Calculations on ordered Sr0.5Ca0.5Sn (P4/mmm, #123) with r²SCAN yield an ε″ (interband, 0.5 eV) of 20, an ε″ (interband, 0.75 eV) of 15, an ε″ (interband, 1 eV) of 17, an ε″ (interband, 1.25 eV) of 17, an ε″ (interband, 1.5 eV) of 13 and an ε″ (interband, 2 eV) of 6.8.
Calculations on La2ZnSe (Cmcm, #63) with r2SCAN+rVV10 yield a partial DOS of La 5d states at E_F per eV and La atom of 0.76, a partial DOS of La 4f states at E_F per eV and La atom of 0.10, a partial DOS of Zn 3d states at E_F per eV and Zn atom of 0.010 and a partial DOS of Se 4p states at E_F per eV and Se atom of 0.055.